DFT results

Calculations on Si replacing Sc at the coincidence heterointerface of Al₃Sc(111) and the N-terminated (111) face of TiN (most stable site, one solute atom per 0.87 nm², matched at 1:4 surface cells, rotated by 0°, TiN strained by -3.4% and -3.4%) with r2SCAN meta-GGA (remark: an idealized interface, with no sites tried inside the TiN) yield a shortest Si-Al distance from the solute of 2.59 Å, a shortest Si-N distance from the solute of 3.50 Å, a Bader charge of the Si solute of -1.67 e and a Voronoi volume of the Si solute of 16.3 Å³.